DFT results

amorphous SiO2 with 4.1 OH per nm², bis(ethylcyclopentadienyl)ruthenium adsorbed on a full inhibitor layer of hexamethyldisilazane (bound by SiMe3(NHSiMe3) + H* → SiC3H9* + SiC3H11N; 2.8 per nm²), 1.45 nm² cell, gas at 10 Pa
functional: transition-state theory on ωB97M-V//r2SCAN+rVV10
remark: not checked against measurements; one patch of a glass that a learned potential made; the slab has a lower form; with estimated vibrations
log10 of the equilibrium fractional coverage by the intact molecule at 250 °C, ignoring reactions: -8.0

L21 Cu2HfAl, r2SCAN structure
functional: r2SCAN + spin-orbit coupling + Boltzmann transport with a constant mean free path
remark: the same calculation in r2SCAN missed its lab check
apparent carrier density 1/(e·abs(⟨RH⟩)) at 295 K: 2.78 ×10²² cm⁻³
Hall mobility at 295 K divided by the mean free path in nm: 1.90 cm2/V·s

the Al vacancy on Al/Rh-terminated CsCl-type RhAl(110), ideal cut
functional: r²SCAN
remark: not checked against measurements; a lower path may exist
Vineyard attempt frequency across [001]: 12 THz
absolute value of the imaginary vibrational frequency at the transition state, across [001]: 1.1 THz

gas-phase ion-pair formation e⁻ + Sn(iPr)(NMe2) → Sn(iPr)⁺ + NMe2⁻ + e⁻
functional: r2SCAN-D4//ωB97X-D3(BJ)
remark: not checked against measurements
minimum energy thermochemically required for the reaction at 0 K: 8.80 eV